Calculated properties

Calculations on a β-W(110)/SrSb2O6(10-11) Schottky contact with r2SCAN+rVV10 with HSE06 band edges (remark: this method failed a lab check: a barrier's change between two metals on one substrate) yield an electron Schottky barrier of 1.13 eV and a hole Schottky barrier of 3.73 eV. Calculations on amorphous Al0.8Sc0.2O1.5 on InP with r2SCAN with hybrid band edges (remark: a learned potential made the glass; this method failed its lab check) yield an electron injection barrier of 2.96 eV and a hole injection barrier of 2.693 eV.